Calculations on Ta3W6NbNi2 (Immm) with LDA yield a density of states within about 0.4 eV of the Fermi level of 0.836 states/eV per atom. With r²SCAN, we obtain for Au1 Cu2 Sn1 (I-4m2) a density of 11.70 g/cm³, a mean distance to the nearest neighbour of 2.811 Å, a lattice constant a of 3.975 Å, a lattice constant c of 7.955 Å and a mean distance from the Cu site to its 12 nearest neighbours of 2.812 Å. Calculations on In3 Sc3 Se8 Zr1 (R-3m) with GGA-PBEsol yield a bulk modulus of 39 GPa. With HSE, we obtain for Ag1 C1 Os1 Y2 (P4/mmm) a lowest optical phonon at the zone centre (negative if imaginary) of 48.64 cm⁻¹. Calculations on F1 Ga1 S1 (R3m) (P = 6 GPa) with HSE06+D3 yield a lowest optical phonon at the zone centre (negative if imaginary) of 119.1 cm⁻¹. Calculations on Mo2CuRh (P4/mmm) with GGA-PBEsol yield a bulk modulus of 260 GPa. Calculations on As1 Ce1 Ni1 (P6_3/mmc) with PBEsol+SOC yield a density of states within about 0.2 eV of the Fermi level of 2.300 states/eV per atom, a largest spin moment on one atom of 0.553 μB and a largest orbital moment on one atom, in size of 0.353 μB. Calculations on tin(IV) sulfide (I4/mcm) with r²SCAN yield a lattice constant a of 6.076 Å, a lattice constant c of 7.349 Å, a density of 4.475 g/cm³, a mean distance to the nearest neighbour of 2.396 Å and a mean distance from Sn to its 8 nearest neighbours of 3.037 Å. Experiment gives SnS2 (P-3m1) a density of 4.6 g/cm³ (specific gravity relative to water).